Crystal  Case  Functional  Remark  Result
polar Pca2_1 Hf$_{0.5}$Zr$_{0.5}$O$_{2}$(001) slab between the (110) faces of two molybdenum electrodes shorted together  8 cation planes thick, ordered alloy, bcc Mo strained to fit the film, abrupt single-domain model, polarization counted from cubic fluorite, with Zr in place of all the outermost cations at its top interface, polarized away from the top interface, planes counted from the interface that the polarization points away from  r2SCAN+rVV10  not checked against measurements  average cation Bader charge in cation layer 7 2.66 e; average cation Bader charge in cation layer 8 2.27 e
zero-bias (short-circuit) wurtzite GaN(0001) capacitor with two RuO$_{2}$-terminated SrRuO$_{3}$(001) contacts  8 cation planes thick, cubic perovskite SrRuO3 strained to fit the film, single domain, planes counted from the interface that the polarization points away from  r2SCAN+rVV10  not checked against measurements; an electrode reconstructed; an interface reacted  average cation Bader charge in cation layer 7 1.62 e; average cation Bader charge in cation layer 8 1.62 e
short-circuited V(001)/PbZr$_{0.5}$Ti$_{0.5}$O$_{3}$(001)/V(001) capacitor with a tetragonal P4mm film  16 cation planes thick, ending in (Zr,Ti)O2 below and PbO above, ordered alloy, bcc V strained to fit the film, single domain, polarized away from the top interface, planes counted from the interface that the polarization points away from  r2SCAN+rVV10  not checked against measurements; the electrode is strained by up to 5.3%; an interface reacted  average cation Bader charge in cation layer 7 1.40 e; average cation Bader charge in cation layer 8 2.47 e; average cation Bader charge in cation layer 9 1.40 e; average cation Bader charge in cation layer 10 2.46 e; average cation Bader charge in cation layer 11 1.40 e; average cation Bader charge in cation layer 12 2.47 e